antiferroelectric NaCN / the Bethe-Salpeter equation (on r2SCAN's bands, from G0W0's gap) / calculated lowest dipole-allowed excitonic transition energy (using the G_0W_0 gap): 6.53 eV
KH₄ClF₄ in C2, No. 5, gap: G0W0 / the Bethe-Salpeter equation (on r2SCAN's bands, from G0W0's gap) / calculated lowest dipole-allowed excitonic transition energy (using the G_0W_0 gap): 8.71 eV
Na₂Sb₂B₂O₇ in P-3m1, No. 164, gap: G0W0 / the Bethe-Salpeter equation (on r2SCAN's bands, from G0W0's gap) / calculated lowest dipole-allowed excitonic transition energy (using the G_0W_0 gap): 4.34 eV
Ca3Ti2O7 in Cmc21, gap: G0W0 / the Bethe-Salpeter equation (on r2SCAN's bands, from G0W0's gap) / calculated lowest dipole-allowed excitonic transition energy (using the G_0W_0 gap): 4.11 eV
LiSi(HF2)F4 in C2/c, gap: G0W0 / the Bethe-Salpeter equation (on r2SCAN's bands, from G0W0's gap) / calculated lowest dipole-allowed excitonic transition energy (using the G_0W_0 gap): 11.93 eV
rubidium yttrium oxide (RbYO₂) in R-3m, No. 166 / the Bethe-Salpeter equation (on r2SCAN's bands, from G0W0's gap) / calculated lowest dipole-allowed excitonic transition energy (using the G_0W_0 gap): 5.55 eV
Na2(BF4)(BH4) in P1, gap: G0W0 / the Bethe-Salpeter equation (on r2SCAN's bands, from G0W0's gap) / calculated lowest dipole-allowed excitonic transition energy (using the G_0W_0 gap): 9.00 eV
Zn2Se4O9 in P-1, gap: G0W0 / the Bethe-Salpeter equation (on r2SCAN's bands, from G0W0's gap) / calculated lowest dipole-allowed excitonic transition energy (using the G_0W_0 gap): 3.37 eV
Zn₂(Se₂O₄)(SeO₃) in Cm, No. 8, gap: G0W0 / the Bethe-Salpeter equation (on r2SCAN's bands, from G0W0's gap) / calculated lowest dipole-allowed excitonic transition energy (using the G_0W_0 gap): 4.05 eV
Mg3CdTa2O9 in P3c1, gap: G0W0 / the Bethe-Salpeter equation (on r2SCAN's bands, from G0W0's gap) / calculated lowest dipole-allowed excitonic transition energy (using the G_0W_0 gap): 5.78 eV
cesium yttrium oxide (CsYO₂) in P6₃/mmc, No. 194 / the Bethe-Salpeter equation (on r2SCAN's bands, from G0W0's gap) / calculated lowest dipole-allowed excitonic transition energy (using the G_0W_0 gap): 4.88 eV
cesium magnesium chloride (CsMgCl₃) in P6₃/mmc, No. 194, gap: G0W0 / the Bethe-Salpeter equation (on r2SCAN's bands, from G0W0's gap) / calculated lowest dipole-allowed excitonic transition energy (using the G_0W_0 gap): 8.01 eV
BaMgAs₂O₇ in P-1, No. 2 / the Bethe-Salpeter equation (on r2SCAN's bands, from G0W0's gap) / calculated lowest dipole-allowed excitonic transition energy (using the G_0W_0 gap): 5.90 eV
rubidium hafnium selenide (Rb₂HfSe₃) in R-3, No. 148, gap: G0W0 / the Bethe-Salpeter equation (on r2SCAN's bands, from G0W0's gap) / calculated lowest dipole-allowed excitonic transition energy (using the G_0W_0 gap): 2.96 eV
Rb2NiCl6 in Fm-3m, gap: G0W0 / the Bethe-Salpeter equation (on r2SCAN's bands, from G0W0's gap) / calculated lowest dipole-allowed excitonic transition energy (using the G_0W_0 gap): 2.54 eV
CsPHF₅ in P1, No. 1, gap: G0W0 / the Bethe-Salpeter equation (on r2SCAN's bands, from G0W0's gap) / calculated lowest dipole-allowed excitonic transition energy (using the G_0W_0 gap): 9.62 eV